DFT results

At the rev-vdW-DF2 level, AuCu5 (Cmmm) shows an average DOS within approximately ±0.4 eV of the Fermi level of 0.290 states/eV per atom. At the HSEsol level, a neutral Ti vacancy (V$_{Ti}$) (site 4 of 4) in Ti$_9$ZnIn$_2$ (P4/mmm) (periodic cell with 24 atoms) shows an average DOS within approximately ±0.4 eV of the Fermi level of 0.889 states/eV per atom. At the DFT-HSE06 level, a neutral In-on-Ga antisite in Zr2InGa2 (P4/mbm) (30-atom cell) shows an average DOS within approximately ±0.4 eV of the Fermi level of 0.356 states/eV per atom. At the optB88-vdW level, the (101) TaAs$_2$ surface (I4/mmm) (9.5 Å slab) shows an E$_{vac}$ − E$_F$ of 5.01 eV. According to MS-B86bl, the (100) Mg$_4$PdAl surface (I422) (13.4 Å slab) has an average DOS within approximately ±0.2 eV of the Fermi level of 0.441 states/eV per atom. According to mBEEF, Ni$_3$Cu$_3$S$_8$ (R$\bar{3}$m) has an average DOS within approximately ±0.4 eV of the Fermi level of 0.617 states/eV per atom. At the PBEsol+SOC level, the (100) PtNi$_4$Cu$_4$ surface (I4/mmm) (3.8 Å slab) shows an E$_{vac}$ − E$_F$ of 4.48 eV. At the HISS level, the (010) monoclinic GdNbO$_4$ surface (5.5 Å slab) shows an EA of 2.41 eV. According to PET-MAD-S 1.6 (machine-learned potential), In$_5$GaAsPSb$_4$ (Cm) has a bulk modulus of 48 GPa. According to DFT-r2SCAN, the (001) NiTa$_2$O$_6$ surface (P4$_2$/mnm) (18.0 Å slab) has an ionization potential of 7.01 eV. At the DFT-r2SCAN level, Zn substituting for Mg in MgY4Ga3 (P4/mmm) (1 in 4) shows an average DOS within approximately ±0.4 eV of the Fermi level of 0.500 states/eV per atom. At the HLE17 level, Se substituting for Cl (Se$_{Cl}$) in CsVCl$_6$ (F$\bar{4}$3m) (1 out of 24) shows a net μ$_{spin}$ per cell of 1 Bohr magnetons and a maximum local spin moment of 0.856 Bohr magnetons.